Computed values

Within HSE06-D3(BJ)//r²SCAN+rVV10, the etch step (*O)2SiF2 + HF(g) + NH3(g) → (*O)SiF3 + *OH + NH3(g) (HF breaking the Si-O back bond, with NH3 as the proton's relay; once the site has reacted with 1 HF) on amorphous SiO2 surface with an OH density of 4.1 nm⁻² (bonded neighbors of one Si in the initial state: F (1.57 Å), F (1.58 Å), O (1.59 Å), O (1.61 Å), lateral cell area 1.45 nm²) (remark: not checked against measurements; one patch of a glass that a learned potential made; one site of one small amorphous model; the surface is metastable, as it has a lower form) is found to have a co-adsorption energy of both molecules before reaction (negative if bound) of -1.74 eV, a reaction energy (from the separated reactants to the separated products) of -0.55 eV, a reaction energy (from the separated reactants to the adsorbed products, before desorption) of -1.16 eV and a desorption energy of the gaseous product of 0.60 eV.
The etch step *Hf + *OH + HF(g) + NH3(g) → *Hf-F + H2O(g) + NH3(g) (HF turning OH into H2O, with NH3 as the proton's relay) on hydroxyl-terminated m-HfO2(-111) with 2.3 terminal and 2.3 bridging OH groups per nm² (periodic surface cell, 1.31 nm² in area) was studied in rev-vdW-DF2//r²SCAN+rVV10 (remark: not checked against measurements), where its co-adsorption energy of both molecules before reaction (negative if bound) equals -1.86 eV, its reaction energy (from the separated reactants to the separated products) equals -0.52 eV, its reaction energy (from the separated reactants to the adsorbed products, before desorption) equals -2.28 eV and its desorption energy of both gaseous products equals 1.76 eV.
The etch step (*Si)SiH2Cl + HF(g) + H2O(g) → *SiH + H2O(g) + SiH2ClF(g) (HF breaking the last Si-Si back bond, with H2O as the proton's relay) on Si(111), with one H on each top Si atom (1.15 nm² cell) was studied in rev-vdW-DF2//r²SCAN+rVV10 (remark: not checked against measurements), where its co-adsorption energy of both molecules before reaction (negative if bound) equals -0.69 eV, its reaction energy (from the separated reactants to the separated products) equals -0.94 eV, its reaction energy (from the separated reactants to the adsorbed products, before desorption) equals -1.35 eV and its desorption energy of both gaseous products equals 0.41 eV.
Within RPBE//r²SCAN+rVV10, the etch step (*Ge)(*GeH)(*Si)Si(OH) + HF(g) + HF(g) → (*Ge)(*Si)SiF(OH) + *GeH2 + HF(g) (HF breaking the Si-Ge dimer bond, with a second HF as the proton's relay) on OH/H-terminated Si0.5Ge0.5(100) (OH on Si and H on Ge in each dimer, alternating sides of the row) (reacting Si initially bonded to O (1.66 Å), Si (2.36 Å), Ge (2.40 Å) and Ge (2.46 Å), breaking the 2.46 Å bond, cell area 1.22 nm²) (remark: not checked against measurements; one random arrangement of the alloy) is found to have a co-adsorption energy of both molecules before reaction (negative if bound) of -0.71 eV, a reaction energy (from the separated reactants to the separated products) of -0.83 eV, a reaction energy (from the separated reactants to the separated products, at the best site found) of -0.92 eV, a reaction energy (from the separated reactants to the adsorbed products, before desorption) of -1.01 eV and a desorption energy of the gaseous product of 0.18 eV.
The etch step (*N)2(*NH)SiH + HF(g) + H2O(g) → (*N)2SiHF···*NH2 + H2O(g) (HF adding across the Si-N back bond (to *NH), with H2O as the proton's relay) on β-Si3N4(0001) with 6.0 NH2 and 6.0 NH per nm² (1.50 nm² cell) was studied in rev-vdW-DF2//r²SCAN+rVV10 (remark: not checked against measurements), where its co-adsorption energy of both molecules before reaction (negative if bound) equals -1.07 eV, its reaction energy (from the separated reactants to the separated products) equals -0.03 eV, its reaction energy (from the separated reactants to the adsorbed products, before desorption) equals -0.64 eV and its desorption energy of the gaseous product equals 0.60 eV.
The etch step (*C)3SiH + HF(g) + HF(g) → (*C)3SiF + HF(g) + H2(g) (HF replacing H, with a second HF as the proton's relay) on 4H-SiC(0001) with a monolayer of H (one on each outermost Si atom) (simulation box with 0.98 nm² in-plane area) was studied in HSE06-D3(BJ)//r²SCAN+rVV10 (remark: not checked against measurements; on the hexagonally stacked one of this polytype's two terraces), where its co-adsorption energy of both molecules before reaction (negative if bound) equals -0.46 eV, its reaction energy (from the separated reactants to the separated products) equals -1.18 eV, its reaction energy (from the separated reactants to the adsorbed products, before desorption) equals -1.47 eV and its desorption energy of both gaseous products equals 0.30 eV.
Within rev-vdW-DF2//r²SCAN+rVV10, the etch step *In + *PH + HF(g) + HF(g) → *In-F + *PH-H + HF(g) (HF splitting its H-F bond over In and PH, with a second HF as the proton's relay) on InP(100)-(2×2), ending in P dimers with one H each (periodic surface cell, 1.39 nm² in area) (remark: not checked against measurements) is found to have a co-adsorption energy of both molecules before reaction (negative if bound) of -0.93 eV, a reaction energy (from the separated reactants to the separated products) of -0.52 eV, a reaction energy (from the separated reactants to the adsorbed products, before desorption) of -1.01 eV and a desorption energy of the gaseous product of 0.49 eV.
Within HSE06-D3(BJ)//r²SCAN+rVV10, the etch step (*Ge)SiI3 + HF(g) + H2O(g) → *GeH + H2O(g) + SiI3F(g) (HF breaking the last Si-Ge back bond, with H2O as the proton's relay) on Ge(111) surface with each topmost Ge atom bonded to one H atom (simulation box with 1.25 nm² in-plane area) (remark: not checked against measurements) is found to have a co-adsorption energy of both molecules before reaction (negative if bound) of -0.79 eV, a reaction energy (from the separated reactants to the separated products) of -0.05 eV, a reaction energy (from the separated reactants to the adsorbed products, before desorption) of -0.81 eV and a desorption energy of both gaseous products of 0.76 eV.
The etch step *In + *OH + HF(g) + H2O(g) → *In-F + H2O(g) + H2O(g) (HF turning OH into H2O, with H2O as the proton's relay, with its F going to In) on amorphous InGaZnO4 with 6.9 OH per nm² (1.16 nm² cell) was studied in rev-vdW-DF2//r²SCAN+rVV10 (remark: not checked against measurements; one patch of a glass that a learned potential made; the surface is metastable, as it has a lower form), where its co-adsorption energy of both molecules before reaction (negative if bound) equals -1.67 eV, its reaction energy (from the separated reactants to the separated products) equals -0.45 eV, its reaction energy (from the separated reactants to the adsorbed products, before desorption) equals -1.59 eV and its desorption energy of both gaseous products equals 1.13 eV.
The reaction N-AlMe2* + NH3 + NH3 → N-AlMe(NH2)* + CH4 + NH3 (co-reactant's ligand exchange; following N-H* + AlMe3 → N-AlMe2* + CH4; the grafted Al is bonded to one N and one NH2 of the surface) on AlN(10-10), with one NH2 on each top Al and one H on each top N (0.93 nm² cell) was studied in RPBE//r²SCAN+rVV10 (remark: not checked against measurements), where its co-adsorption energy of both molecules before reaction (negative if bound) equals 0.00 eV, its reaction energy (from the separated reactants to the separated products) equals -1.05 eV, its reaction energy (from the separated reactants to the separated products, at the best site found) equals -1.06 eV, its reaction energy (from the separated reactants to the adsorbed products, before desorption) equals -0.95 eV and its desorption energy of both gaseous products equals -0.10 eV.
Within r²SCAN+rVV10, the etch step *Sr + *OH + HF(g) + H2O(g) → *Sr-F + H2O(g) + H2O(g) (HF turning OH into H2O, with H2O as the proton's relay, with its F going to Sr) on hydroxylated tetragonal SrTiO3(001), SrO-ended, with 3.3 OH that bridge two Sr and 3.3 lattice OH per nm² (periodic surface cell, 1.21 nm² in area) (remark: not checked against measurements; the surface is metastable, as it has a lower form) is found to have a co-adsorption energy of both molecules before reaction (negative if bound) of -1.67 eV, a reaction energy (from the separated reactants to the separated products) of -0.80 eV, a reaction energy (from the separated reactants to the adsorbed products, before desorption) of -2.53 eV and a desorption energy of both gaseous products of 1.73 eV.
Within HSE06-D3(BJ)//r²SCAN+rVV10, the etch step *InF + *O + HF(g) + H2O(g) → *InF-F + *O-H + H2O(g) (HF splitting its H-F bond over InF and O, with H2O as the proton's relay) on fluorinated C-type (bixbyite) In2O3(111) with 3.4 μ-F per nm² (at a site with one In that starts bonded to O at 2.15, O at 2.16, O at 2.20, O at 2.25, O at 2.27 and F at 2.28 Å, 1.78 nm² cell) (remark: not checked against measurements) is found to have a co-adsorption energy of both molecules before reaction (negative if bound) of -2.15 eV.